trigonal AgInTe2 (space group P3m1) / DFT (r2SCAN) / density: 5.768 g/cc / average nearest-neighbor distance: 2.775 Å / lattice parameter a: 4.604 Å / unit cell dimension c: 7.495 Å / average distance from the Te site to its 4 nearest neighbors: 2.827 Å [measured: AgInTe2 (chalcopyrite, I-42d): density 6.12 g/cm³ (X-ray)]
tetragonal Zn2SiO4 (space group I-42m), +1% uniaxial strain along [001] / LDA+U / calculated minimum direct band gap: 4.158 eV [measured: unstrained Zn2SiO4 (willemite, R-3): band gap 5.4 eV]
tetragonal Ca6MgCd3Al2 (space group I4mm) / LAK / calculated Eg: 0.00 eV
monoclinic Mg2Zn2Se3Te (space group Pm) / DFT (PBEsol) / low-frequency dielectric constant: 9.2